Q: What does r²SCAN-D4//ωB97X-D3(BJ) give for the gas-phase reaction of RhCl3 with Cl2 giving the oxidative-addition product RhCl5 (remark: the same calculation in ωB97M-V missed its lab check on activation energies; a ground state's spin is unsure; part of the path wasn't followed, so the barrier may be higher)?
A: The enthalpy of activation at 298 K (triplet pathway, from separated reactants) is -42.1 kJ/mol.

Task: estimate the r²SCAN-D4//ωB97X-D3(BJ) result for the reaction of MoF6 with PH3 to form Mo(PH2)F5 and HF in the gas phase (remark: the same calculation in ωB97M-V missed its lab check on activation energies).
Answer: H(TS) − H(separated reactants) at 298 K on the singlet (S = 0) surface 120.7 kJ/mol

Q: What does CCSD(T)//ωB97X-D3(BJ) give for the reaction of B(CH3)2(NH2) with NH3 to form B(CH3)(NH2)2 and CH4 in the gas phase (remark: the same calculation in ωB97M-V missed its lab check on activation energies)?
A: The H(TS) − H(separated reactants) at 298 K on the singlet (S = 0) surface is 173.0 kJ/mol.

Q: What does CCSD(T)//ωB97X-D3(BJ) give for the reaction of Ir(OH)2F4 with H2O to form Ir(OH)3F3 and HF in the gas phase (remark: the same calculation in ωB97M-V missed its lab check on activation energies; strong spin-orbit coupling is left out; its basis overbinds saddles with such heavy atoms, so the barrier is probably too low)?
A: The ΔH_act at 298 K (quartet PES, separated reactants as zero) is 156.7 kJ/mol.

Task: estimate the PBE0-D3(BJ)//ωB97X-D3(BJ) result for gas-phase WO2Cl2 + CH3CH(CH3)OH ⟶ WO2(CH3CH(CH3)O)Cl + HCl (remark: the same calculation in ωB97M-V missed its lab check on activation energies).
Answer: H(TS) − H(separated reactants) at 298 K on the singlet (S = 0) surface 5.2 kJ/mol

Task: estimate the ωB97M-V//ωB97X-D3(BJ) result for the gas-phase protolysis Ti(N(CH3)2)2Cl2 + HI → Ti(N(CH3)2)Cl2I + HN(CH3)2 (remark: this method missed its lab check on activation energies).
Answer: H(TS) − H(separated reactants) at 298 K on the singlet (S = 0) surface -10.5 kJ/mol

Q: What does PBE0-D3(BJ)//ωB97X-D3(BJ) give for the gas-phase protolysis WOF3I + HI → WOF2I2 + HF (remark: the same calculation in ωB97M-V missed its lab check on activation energies)?
A: The H(TS) − H(separated reactants) at 298 K on the singlet (S = 0) surface is 41.4 kJ/mol.

Q: What does PW6B95-D3(BJ)//ωB97X-D3(BJ) give for the gas-phase protolysis Al(CH3)2Cl + PH3 → Al(CH3)(PH2)Cl + CH4 (remark: the same calculation in ωB97M-V missed its lab check on activation energies)?
A: The H(TS) − H(separated reactants) at 298 K on the singlet (S = 0) surface is 90.0 kJ/mol.